With DFT-PBEsol, we obtain for AlInB$_2$As$_4$ in No. 121 a cell volume per atom of 19 Å³/atom. With DFT-r2SCAN, we obtain for BiNiBa$_4$O$_8$ in No. 65 (uniaxial [001] strain of +4.5%) a cell volume per atom of 16 Å³/atom. With HSE12, we obtain for GePbC in No. 109 a cell volume per atom of 20 Å³/atom. Calculations on NiAu2 in Cmmm (Amm2 order) with MACE-MPA-0 (machine-learned potential) yield a cell volume per atom of 16 Å³/atom. Calculations on Ru$_2$LuGeSi in No. 107 with SevenNet-0 (machine-learned potential) yield a cell volume per atom of 17 Å³/atom. With DFT-PBEsol, we obtain for TlTi$_2$BaO$_6$ in No. 8 a cell volume per atom of 15 Å³/atom. Calculations on LiAg$_8$ in No. 164 with DFT-PBEsol yield a cell volume per atom of 16 Å³/atom. Calculations on GaAl4N2P3 in R3m (-0.8% biaxial strain in the (10-10) plane) with BEEF-vdW yield a cell volume per atom of 17 Å³/atom. Calculations on Co$_2$Cu$_3$Mo in No. 187 with PET-OMat-S (machine-learned potential) yield a cell volume per atom of 12 Å³/atom. With PBE+U, we obtain for CrCoLa$_2$O$_6$ in No. 148 a cell volume per atom of 12 Å³/atom. With DFT-HSE06, we obtain for Al$_3$Co$_4$Ti$_2$ in No. 164 a cell volume per atom of 13 Å³/atom. With PET-OMat-S (machine-learned potential), we obtain for V$_3$WP$_4$ in No. 6 a cell volume per atom of 14 Å³/atom.